DFT results

Task: estimate the MEAM (force field) result for TiCo₇ (P-6m2, hexagonal) (under biaxial strain of +1.5% in the (0001) plane, other dimensions fixed).
Answer: energy relative to the unstrained structure 6.960 meV per atom and direction-averaged in-plane stress σip (positive for tension) 6.274 GPa

Task: estimate the PET-OMAD-S (machine-learned potential) result for Na₂PtC₆N₆ (P-31m, trigonal) (under biaxial strain of +1.5% in the (0001) plane, other dimensions fixed).
Answer: energy relative to the unstrained structure 0.977 meV per atom and direction-averaged in-plane stress σip (positive for tension) 0.568 GPa